## Al1 O6 Sb1 Sr2 (space group Fm-3m)
r2SCAN results
energy of formation: -2.79 eV per atom

## S4 Si1 Sr1 Zn1 (space group Ama2)
HSE06 results
energy of formation: -1.31 eV per atom

## Ba1 S1 Se2 (space group P-421m)
r²SCAN+rVV10 results
energy of formation: -1.24 eV per atom

## Co1 Th1 Y2 (space group Pnma)
r2SCAN results
energy of formation: -0.11 eV per atom

## Ca1 Pd3 (space group Pm-3m)
r2SCAN results
energy of formation: -0.52 eV per atom

## Sr2BeP2 (space group Cmc21)
HSE06 results
energy of formation: -1.00 eV per atom

## K2 Te2 Zn1 (space group Ibam)
r²SCAN+rVV10 results
energy of formation: -1.03 eV per atom

## Ba2NiRh (space group R3m)
r²SCAN+rVV10 results
energy of formation: -0.14 eV per atom

## Ag16 Mo1 S24 Sn7 Te8 Zn8 (space group Cm)
r²SCAN+rVV10 results
energy of formation: -0.38 eV per atom

## CoZn4 (space group P213)
r²SCAN+rVV10 results
energy of formation: 0.00 eV per atom

## Ca1 O48 Sr15 Ta8 Y8 (space group I-4)
r2SCAN results
energy of formation: -3.47 eV per atom

## C1 N1 Zr4 (space group Imma)
r2SCAN results
energy of formation: -1.03 eV per atom

## rhombohedral lanthanum gallium oxide (space group R-3c)
r²SCAN+rVV10 results
energy of formation: -3.04 eV per atom

## CuHgGaTe3 (space group Cm)
r²SCAN+rVV10 results
energy of formation: -0.26 eV per atom

## B3 K1 O9 Sr4 (space group Ama2)
r2SCAN results
energy of formation: -2.99 eV per atom

## Fe2 Mg1 Y6 (space group Immm)
r2SCAN results
energy of formation: 0.03 eV per atom